We ran r2SCAN meta-GGA on Sn diffusion along the Ir(111)/Ti-terminated TiN(111) coincidence interface (16:13 surface unit cells, twist angle 13.9°, in-plane strain in TiN of 0.8% and 0.8%) (remark: this method missed its lab check; an idealized interface; metastable, as the host can rebuild around the defect) and found that its E_m of the Sn–vacancy complex on Ir sites, ∥ [-101] is 2.60 eV and its E_m of the Sn–vacancy complex on Ir sites, ∥ [1-21] is 2.60 eV. When the aqueous cleavage of the Ge-O bond of Ge(OH)3-OGe(OH)3 (a cluster model of GeO2) by H3PO4 (1 further explicit water, etchant at 1 mol/L, associative path) is calculated with ωB97M-V/SMD//B3LYP-D4 (remark: this method missed its lab check), the Gibbs free energy of the product complex relative to the separated reactants at 25 °C is 6.8 kJ/mol. When CH3/CoSi(100) (Co/Si termination, acac precoverage 2.6 × 10¹⁴ cm⁻²) (1.56 nm² cell, acac: acetylacetonate) is calculated with optB88-vdW//rev-vdW-DF2 (remark: the same calculation in rev-vdW-DF2 missed its lab check on clean surfaces; the clean surface's cell may differ in width), the E_ads − E_ads(clean surface), positive if weaker is 0.65 eV. We ran r2SCAN meta-GGA on an In atom (bonded to 6 O; 4.00 Å from the defect) at an O vacancy holding one H (charge -1; as H on metal; the missing O was bonded to 1 In and 2 Zn; nearest metals Zn at 1.7 Å, Zn at 1.9 Å, In at 2.1 Å, Zn at 3.3 Å and Zn at 3.5 Å) in amorphous In-Zn oxide (In:Zn = 1:1) (remark: such values missed their lab check, which had only other elements; a learned potential made the glass; it may ionize in a larger cell; metals trap two of the electrons, and in HSE06 such forms are almost never as stable as charge +1; the sign means little, as η is near 1) and found that its nuclear quadrupole interaction constant C_Q(¹¹⁵In) is -157 MHz and its quadrupolar asymmetry parameter η_Q is 0.95. When an O atom (neighbours Ga at 1.91 Å (which has 4 O), Ga at 1.92 Å (4 O), Zn at 1.98 Å (4 O), Zn at 2.25 Å (4 O)) in amorphous Ga-Zn-O with Ga:Zn = 1:1 (quenched sample no. 2, free of defects, convolved with a 1 eV broadening function, energies calibrated on the observed peak of ZnO) is calculated with r²SCAN with half a core hole (remark: not checked against measurements; a learned potential made the glass), the O K-edge XAS peak cross-section (1st of 3 peaks) is 1.32 Mb, the σ_abs at O K-edge peak 2 of 3 is 0.54 Mb and the σ_peak (O K-edge XAS, peak 3 of 3) is 0.45 Mb. When HfF4 + PH3 → Hf(PH2)F3 + HF (gas-phase protonolysis) is calculated with ωB97M-V//ωB97X-D3(BJ) (remark: this method missed its lab check on activation energies; the saddle lies below the separated products), the activation enthalpy at 298 K relative to the separated reactants on the singlet surface is 137.6 kJ/mol. We ran r²SCAN+rVV10 on the reaction B-N + HCl → B-Cl + H-N of one molecule with one B-N bond in amorphous sp²-bonded BN (at one 1.44 Å bond picked as typical, with the attacked B bonded to 3 N, and the leaving N to 3 B at angles of 110° and 119° to the bond, in the product) (remark: the glass is a bond-switching model) and found that its d(B–N) between the attacked and leaving atoms is 2.62 Å, its separation between the B under attack and the incoming molecule's Cl is 1.80 Å, its distance between the Cl of the molecule and the transferred H is 2.60 Å and its interatomic distance between the departing N and the migrating H is 1.02 Å. When the complex formed by a P dopant on a Si site and a vacant Zr site (P_Si–Va_Zr) in zircon-type ZrSiO4 (charge 0, spin 1/2, about C1 symmetry, nucleus: O with 1 Si at 1.63 Å and 2 Zr at 2.13 to 2.33 Å, 2.76 Å from the atom with the most spin) is calculated with PBEsol on HSE06 geometries (remark: this charge is never the stable one), the isotropic hyperfine interaction with the oxygen-17 nucleus is -4.19 MHz, the anisotropic ¹⁷O hyperfine coupling constant b (A∥ = a + 2b) is -8.41 MHz and the Voronoi spin population of the atom is 0.051 electrons. When an ordered monolayer of the alkyne C6H10 (Si-H* + R-C≡CH → Si-CH=CHR*, R = butyl) on Si(110), with one H on each top Si atom is calculated with optB88-vdW on rev-vdW-DF2 geometries (remark: not checked against measurements; a small difference, which magnifies errors), the differential reaction energy per molecule from 3.19 to 4.79 molecules/nm² (negative = favorable) is -2.3 eV. We ran HSE06 hybrid DFT on the F dopant at the O site of amorphous Ga-Zn-O with cation ratio Ga:Zn = 2:1 (site average, E_F at the conduction-band edge, referenced to ½F2 and ½O2) (remark: a learned potential made the glass; not checked against measurements) and found that its E^f (q = +1) is -0.06 eV and its E^f (q = -1) is 0.46 eV. We ran transition-state theory on RPBE//r²SCAN+rVV10 on the etch step (*O)SiCl3 + Cl2(g) → *OCl + SiCl4(g) (Cl2 breaking the last Si-O back bond; once the site has reacted with 2 HCl) on single-silanol-terminated (101) surface of α-cristobalite SiO2 with a hydroxyl density of 4.9 nm⁻² (1.63 nm² surface cell) (remark: r2SCAN+rVV10 missed its lab check on barriers; a lower path may exist; this method's largest rise lies between other states) and found that its log10(r/s⁻¹) for barrier crossing per vacant site from the gas at 1 Torr and 25 °C is -42.0, its log10(r/s⁻¹) for barrier crossing per vacant site from the gas at 1 Torr and 250 °C is -23.2 and its log10(r/s⁻¹) for barrier crossing per vacant site from the gas at 1 Torr and 600 °C is -13.0. When a single Pt adatom at a B step (with a triangular microfacet) of Rh(111) is calculated with transition-state theory on r²SCAN+rVV10 with PBEsol's prefactor (remark: this method missed its lab check on barriers; the slab's magnetism may be an artefact; the prefactor is assumed, and may be tenfold off), the step-down rate per path via exchange with a step-edge atom at 25 °C is 1.2e+06 s⁻¹, the step-down rate per path via exchange with a step-edge atom at 100 °C is 2e+07 s⁻¹, the step-down rate per path via exchange with a step-edge atom at 250 °C is 5e+08 s⁻¹ and the step-down rate per path via exchange with a step-edge atom at 400 °C is 3e+09 s⁻¹. When an In atom (neighbours O at 2.17, 2.18, 2.20, 2.24 and 2.27 Å; H at 1.84 Å; nearest metal In at 3.22 Å; 1.84 Å from the defect) at interstitial H (charge -1; as H on metal; nearest metals In at 1.8 Å, In at 2.0 Å, Zn at 2.9 Å, Zn at 3.1 Å and In at 3.4 Å) in amorphous In-Zn-O with In:Zn = 2:1 is calculated with HSE06 on r²SCAN geometries (remark: such values missed their lab check, which had only other elements; a learned potential made the glass; usually not the lowest form at this charge), the nuclear quadrupole interaction constant C_Q(¹¹⁵In) is 158 MHz and the quadrupolar asymmetry parameter η_Q is 0.74. When a surface Ga atom (bonded to 3 O, and to O of the adsorbate; 0.2 Å below the adsorbate-free surface's top heavy atom; one of 2 alike) beside intact adsorbed Mo(CO)6 on clean β-Ga2O3(010) surface (adsorbed at an areal density of 0.73/nm²) is calculated with HSE06 ΔSCF on r²SCAN+rVV10 geometries (remark: its lab check passed, but had no case like this; the surface is metastable, as it has a lower form; its calibration, in a metal, may not carry over), the Ga 2p3/2 BE (vs. E_vac of the adsorbate-free surface, one-point calibration to experiment) is 1123.16 eV. When the complex formed by a Li dopant on a Mg site and a Ti dopant on a Mg site (Li_Mg–Ti_Mg) in rocksalt magnesium oxide (charge 0, spin 1/2, about Cs symmetry, nucleus: Ti with 6 O at 1.97 to 2.13 Å, part of the defect and with the most spin) is calculated with DD-PBE0 on HSE06 geometries, the Voronoi spin population of the atom is 0.895 electrons. We ran transition-state theory on PBEsol on a lone Mn adatom on stepped Pd(111) at the B step (triangular microfacet) (remark: the same calculation in r2SCAN+rVV10 missed its lab check on barriers) and found that its ledge-diffusion hop rate per path along the step bottom at 25 °C is 6.8e+06 s⁻¹, its ledge-diffusion hop rate per path along the step bottom at 100 °C is 8.8e+07 s⁻¹, its ledge-diffusion hop rate per path along the step bottom at 250 °C is 1.6e+09 s⁻¹ and its ledge-diffusion hop rate per path along the step bottom at 400 °C is 8.2e+09 s⁻¹. We ran DD-RSH-CAM on a Si dopant on a Bi site (Si_Bi) in Aurivillius-phase strontium bismuth tantalate (space group #36) (remark: this method missed its lab check) and found that its highest stable charge state is 1 e and its lowest stable net charge is 0.00 e. We ran HSE06 ΔSCF on r²SCAN+rVV10 geometries on a surface Ga atom (bonded to 3 N, and to W of the adsorbate; 0.1 Å above the adsorbate-free surface's top heavy atom) beside reacted W(CO)6 (split into C6O5W (on Ga and N) and O (on Ga)) on clean GaN(10-10) (adsorbed at an areal density of 1.01/nm²) (remark: its lab check passed, but had no case like this; its calibration, in a metal, may not carry over; other products may be lower) and found that its Ga 2p3/2 BE (vs. E_vac of the adsorbate-free surface, one-point calibration to experiment) is 1122.24 eV. We ran rev-vdW-DF2 on cleavage of Si2H6* into SiH3SiH2* + H* on a NbSi2(10-12) slab terminated by Si and pre-covered by 7.8 CH3 per nm² (surface cell area 1.53 nm²) (remark: this method missed its lab check on clean surfaces' barriers; the surface itself rearranges; the layer rearranges into a higher form than its reference, and a lower one may exist; may include a further rebuilding of the surface; only an estimate, as no saddle converged; it binds differently on the clean surface) and found that its ΔΔE_TS (covered − clean, each vs. gas phase) is 0.88 eV. When an In atom (neighbours O at 2.06, 2.12, 2.14, 2.21 and 2.29 Å; nearest metal In at 3.12 Å; 2.2 Å from the defect) at an O vacancy (charge +2; the missing O was bonded to 2 In and 1 Ga; nearest metals In at 2.2 Å, In at 2.3 Å, Ga at 2.8 Å, Ga at 3.3 Å and Ga at 3.5 Å) in amorphous In-Ga-O with In:Ga = 1:2 is calculated with LAK on r²SCAN geometries (remark: such values missed their lab check, which had only other elements; a learned potential made the glass; includes a lasting rearrangement of the glass), the nuclear quadrupole interaction constant C_Q(¹¹⁵In) is 158 MHz and the quadrupolar asymmetry parameter η_Q is 0.39. We ran RPBE on r²SCAN geometries on Si migration by the vacancy mechanism in HfC (space group Fm-3m) (on C's site, paired with a vacancy of C, rich limits set by the pure elements or spontaneous vacancies, ignoring other compounds) (remark: the same calculation in r2SCAN missed its lab check; diffusion in real samples may be far faster) and found that its diffusion activation energy at the equilibrium vacancy concentration under Hf-rich conditions is 2.68 eV and its diffusion activation energy at the equilibrium vacancy concentration under C-rich conditions is 3.80 eV. We ran r2SCAN meta-GGA on a Ga atom (bonded to 6 O; 3.66 Å from the defect) at an O vacancy (charge 0; the missing O was bonded to 3 Ga; nearest metals Ga at 1.4 Å, Ga at 1.6 Å, Ga at 2.0 Å, Ga at 2.8 Å and Zn at 3.1 Å) in amorphous Ga-Zn oxide (Ga:Zn = 5:1) (remark: not checked against measurements; a learned potential made the glass; with the core hole its sign may differ) and found that its initial-state Ga 1s core-level shift (CLS) from the mean Ga binding energy in the defect-free film is 0.09 eV and its defect-induced initial-state shift in the Ga 1s binding energy of the same atom is -0.14 eV. When subsurface nitrogen occupying an interstitial position in Si-terminated NiSi2(111) (weakest-bound N at 5.9 atoms/nm² (3/cell), most stable subsurface site at depth ≤ 2.58 Å, others still adsorbed) is calculated with rev-vdW-DF2 (remark: this method missed its lab check on pure metals; the layer reconstructs the surface, and other reconstructions may be lower), the energy relative to the N adatom is -0.01 eV. When the complex formed by a S dopant on an O site and interstitial H (S_O–H_i) in m-hafnia (O site (3 × Hf, 2.04–2.14 Å), q = +3) is calculated with r2SCAN meta-GGA (remark: such values missed their lab check, which had only other elements; the frozen core may make Hf's shifts 10 to 20% too large), the Hf 4f E_B(defective) − E_B(pristine) in the initial-state picture for an atom 1.8 Å from the defect centre is 0.71 eV, the Hf 4f E_B(defective) − E_B(pristine) in the initial-state picture for an atom 2.8 Å from the defect centre is 0.76 eV, the Hf 4f E_B(defective) − E_B(pristine) in the initial-state picture for an atom 2.9 Å from the defect centre is 0.77 eV, the Hf 4f E_B(defective) − E_B(pristine) in the initial-state picture for an atom 3.3 Å from the defect centre is 0.67 eV and the initial-state contribution to the Hf 4f XPS binding-energy shift from the pristine crystal, averaged over 2 atoms 3.5 Å from the defect centre is 0.77 eV.